Computed values

## gaseous Ti(N(CH3)2)(HCOO)Cl2
ωB97X-D3(BJ) results
total dipole moment: 4.85 D

## gaseous Ru(SiClF2)Cl3
ωB97X-D3(BJ) results
total dipole moment: 2.00 D

## gaseous GaCl2(hfac), name: dichloro(hexafluoroacetylacetonato)gallium
ωB97M-V without VV10//ωB97X-D3(BJ) results
permanent dipole moment: 3.00 D

## gaseous Ta2(C3H9NSi)2(NMe2)6 (C3H9NSi has SMILES C[Si](C)(C)[N-2]), from the crystal with space group P-1, 6 formula units per primitive cell
rev-vdW-DF2 results
permanent dipole moment: 0.99 D
mean Ta–N bond distance: 2.041 angstrom
mean d(Ta···Ta), bridged: 3.164 angstrom

## gaseous Mg(NHMe)(NEtMe), name: (ethylmethylamido)(methylamido)magnesium
ωB97M-V without VV10//ωB97X-D3(BJ) results
permanent dipole moment: 0.71 D